Simulation summary

crystal, symmetry, theory, shear modulus (Hill average) [GPa], Young's modulus (Hill average) [GPa], elastic constant C11 [GPa], elastic constant C12 [GPa], elastic constant C13 [GPa], elastic constant C33 [GPa]
Zn₂MgF₆, "P3̄1m, trigonal", SevenNet-0 (machine-learned potential), 38.35, 100.9, 148.9, 77.98, 68.43, 109.7
ZnIr₂Sc₃, "P4/mmm, tetragonal", PET-OMAD-S (machine-learned potential), 58.22, 151.0, 171.9, 112.6, 93.66, 172.8